h-BN [P6₃/mmc, No. 194], pair made of Mg on the B site and Mg on the B site, at the measured lattice, charge -2, atom: Mg with 3 N at 1.88 to 2.00 Å, part of the defect by PBEsol ΔSCF on r2SCAN geometries (remark: such values missed their lab check, which had only other elements; the frozen core may make Mg's shifts 10 to 20% too large) → Mg 2p XPS chemical shift vs. Mg on the B site (q = -1) 0.21 eV
monoclinic HfO2 [P21/c], Mg on Hf's site next to Zr on Hf's site, charge 0, atom: Mg with 7 O at 2.03 to 2.33 Å, part of the defect by r2SCAN ΔSCF (remark: such values missed their lab check, which had only other elements; the frozen core may make Mg's shifts 10 to 20% too large) → Mg 2p XPS chemical shift vs. Mg on the Hf site (q = -2) 0.61 eV, initial-state term of ΔE_B(Mg 2p) (reference: Mg on the Hf site, defect charge -2) 0.61 eV, core-hole screening contribution to the Mg 2p binding-energy shift with respect to substitutional Mg_Hf with charge -2 0.00 eV